DFT results

PET-OMat-S (machine-learned potential) predicts that NiAgAl2 (Fm-3m) has an enthalpy of mixing ΔH_mix from the Pm-3m end members NiAl and AgAl of 52.44 meV/atom.